Simulation summary

Formula & Space group & Case & Functional & Volume [Å³/atom] \\
\hline
hafnium zirconium titanium nitride (Hf2Zr2TiN5) & R-3m, no. 166 & - & MACE-MPA-0 (machine-learned potential) & 11.5 \\
barium titanium oxide (BaTi3O6) & P4/mmm, no. 123 & - & GGA-PBEsol & 11.7 \\
TiSi2C3 & P3m1 & - & MACE-MPA-0 (machine-learned potential) & 10.5 \\
Ba2LaFe3O9 & P-3m1 & at 5 GPa & PET-OMat-S (machine-learned potential) & 12.2 \\